DFT results

At the rSCAN level, V2Si2O7 (space group Fd-3m) shows a hole mass (harmonic mean over directions) of 2.888 m_e and a largest spin moment on one atom of 1.913 μB.

According to r²SCAN+D3(BJ), C9H7As3 (space group P-1) has a hole mass (harmonic mean over directions) of 1.721 m_e.

According to DFT-PBEsol, CaZrO3 (calcium zirconium oxide) (space group R-3c) has a hole mass (harmonic mean over directions) of 0.740 m_e.

According to r²SCAN+D3(BJ)-ATM, C20H8S2 (space group P21/c) (remark: doubtful) has a hole mass (harmonic mean over directions) of 2.692 m_e.

According to DFT (r2SCAN), La4PtO8 (space group Cmmm) (at 6 GPa) (remark: doubtful: two programs disagree under PBEsol) has a hole mass (harmonic mean over directions) of 8.064 m_e.

At the DFT-PBEsol level, wolframite-type magnesium tungsten oxide (space group P2/c) (+1.5% uniaxial strain along [100], other dimensions held) (remark: doubtful) shows a hole mass (harmonic mean over directions) of 2.421 m_e.

According to DFT (r2SCAN), ordered Mg0.125Zn0.875Se (space group I-42m) has a hole mass (harmonic mean over directions) of 0.312 m_e.

At the SOGGA level, MgNa2SnS4 (space group P-42m) (on the lattice of MgAg2SnS4) (remark: doubtful) shows a hole mass (harmonic mean over directions) of 1.869 m_e.